Calculated properties

formula	system	functional	remark	highest stable charge q [e]
YAG (Y3Al5O12)	Au at an interstitial site	DD-RSH-CAM	a lower state may be missing; the carriers may be the host's own; a charge may not be stable; a further charge may be stable; this method missed its lab check	5